Simulation summary

compound, symmetry, case, functional, density of states within about 0.2 eV of the Fermi level [states/eV per atom], energy relative to the unstrained cell [meV/atom], "mean in-plane stress, positive in tension [GPa]"
Cr2 Ir1, Fd-3m, "biaxial ε∥ = -0.5%, (001) plane", HSE, 0.470, 0.946, -2.643